Calculated properties

According to r2SCAN, ordered Hf0.5Ti0.5N (space group P4/mmm) has a 1D u_rms(Hf) at 298 K of 0.049 angstrom, a 1D u_rms(Ti) at 298 K of 0.073 angstrom and a 1D u_rms(N) at 298 K of 0.061 angstrom.

According to r2SCAN, Fe3Ge2 (space group R-3m) has a 1D u_rms(Fe) at 298 K of 0.070 angstrom and a 1D u_rms(Ge) at 298 K of 0.077 angstrom.

According to r2SCAN+rVV10, Pt2Se3 (space group R-3m) has a 1D u_rms(Pt) at 298 K of 0.080 angstrom and a 1D u_rms(Se) at 298 K of 0.087 angstrom.

According to r2SCAN+U+rVV10, CsMnBr3 (space group P6_3/mmc) has a 1D u_rms(Cs) at 298 K of 0.177 angstrom, a 1D u_rms(Mn) at 298 K of 0.141 angstrom and a 1D u_rms(Br) at 298 K of 0.149 angstrom.

At the r2SCAN level, Ag2Sc2HfS6 (space group P-31m) shows a 1D u_rms(Ag) at 298 K of 0.193 angstrom, a 1D u_rms(Sc) at 298 K of 0.092 angstrom, a 1D u_rms(Hf) at 298 K of 0.094 angstrom and a 1D u_rms(S) at 298 K of 0.093 angstrom.

At the r2SCAN level, A-site-ordered spinel CuInCr4Se8 shows a 1D u_rms(Cu) at 298 K of 0.113 angstrom, a 1D u_rms(In) at 298 K of 0.090 angstrom, a 1D u_rms(Cr) at 298 K of 0.082 angstrom and a 1D u_rms(Se) at 298 K of 0.085 angstrom.

At the r2SCAN+rVV10 level, Cu2MgGeTe4 (space group I-42m) shows a 1D u_rms(Cu) at 298 K of 0.137 angstrom, a 1D u_rms(Mg) at 298 K of 0.134 angstrom, a 1D u_rms(Ge) at 298 K of 0.107 angstrom and a 1D u_rms(Te) at 298 K of 0.113 angstrom.

According to r2SCAN, Ag5(PO4)Te (space group P4/nmm) has a 1D u_rms(Ag) at 298 K of 0.145 angstrom, a 1D u_rms(P) at 298 K of 0.099 angstrom, a 1D u_rms(O) at 298 K of 0.118 angstrom and a 1D u_rms(Te) at 298 K of 0.108 angstrom.

According to r2SCAN+U, Cu2NiF5 (space group Cmcm) has a 1D u_rms(Cu) at 298 K of 0.120 angstrom, a 1D u_rms(Ni) at 298 K of 0.102 angstrom and a 1D u_rms(F) at 298 K of 0.137 angstrom.

At the r2SCAN+U level, BaCrF5 (space group P2_12_12_1) shows a 1D u_rms(Ba) at 298 K of 0.097 angstrom, a 1D u_rms(Cr) at 298 K of 0.083 angstrom and a 1D u_rms(F) at 298 K of 0.117 angstrom.

At the r2SCAN+rVV10 level, Ba6IrP2Br3 (space group C2/m) shows a 1D u_rms(Ba) at 298 K of 0.113 angstrom, a 1D u_rms(Ir) at 298 K of 0.125 angstrom, a 1D u_rms(P) at 298 K of 0.113 angstrom and a 1D u_rms(Br) at 298 K of 0.140 angstrom.

According to r2SCAN, ZnMnScS4 (space group Imma) has a 1D u_rms(Zn) at 298 K of 0.104 angstrom, a 1D u_rms(Mn) at 298 K of 0.095 angstrom, a 1D u_rms(Sc) at 298 K of 0.100 angstrom and a 1D u_rms(S) at 298 K of 0.098 angstrom.